Calculated properties

Task: estimate the r2SCAN+rVV10 result for a neutral missing Fe atom (next to 2 Mn and 6 Si) in trigonal manganese iron silicide (MnFeSi) (P3m1, trigonal) (36 atoms per supercell) (remark: not the ground state; doubtful: the moment doesn't fit the electron count, so bands are partly filled on this k-mesh).
Answer: net spin moment of the cell 16.94 μB and largest spin moment on one atom 2.920 μB

Task: estimate the HSE result for the (100) face of tetragonal magnesium mercury selenide (Mg3Hg2Se5) (I-4m2, tetragonal) (t_film = 8.5 Å).
Answer: theoretical band gap 1.95 eV

Q: What does BEEF-vdW give for the (10-10) surface of Ca6Pd2Ge (P-62m) (6.7 Å film)?
A: The work function is 2.73 eV.

Task: estimate the HSE06+D3 result for Hf3Pt2Se10 (C2/m).
Answer: mean spacing of the layers 6.305 Å

Task: estimate the GGA-PBEsol result for orthorhombic intermetallic TiNiAl3 (Cmcm, orthorhombic).
Answer: volume 14.3 Å³/atom

Q: What does GGA-PBEsol give for the (110) surface of MnCo2Al (Fm-3m) (8.0 Å film)?
A: The work function is 4.80 eV.

Task: estimate the HSE result for the (100) surface of NiTa2O6 (P42/mnm) (7.1 Å film).
Answer: largest spin moment on one atom 1.755 μB

Q: What does LDA give for CuAgIn12Bi2 (I4/mmm)?
A: The density of states within about 0.4 eV of the Fermi level is 0.431 states/eV per atom.

Task: estimate the LDA result for La3Cu4Al4 (I-42m).
Answer: density of states within about 0.4 eV of the Fermi level 0.577 states/eV per atom

Task: estimate the TASK result for a neutral Mg interstitial in trigonal IMgO6Tl (P312, trigonal) (27 atoms per supercell).
Answer: theoretical widest gap near the Fermi level 1.233 eV and theoretical gap between filled and empty levels 0.000 eV

Task: estimate the r²SCAN result for tetragonal terbium oxide telluride (Tb2O2Te) (I4/mmm, tetragonal).
Answer: largest spin moment on one atom 5.876 μB

Q: What does HSE give for Li2IrCl6 (R-3)?
A: The magnetic moment is 0.11 μB/atom.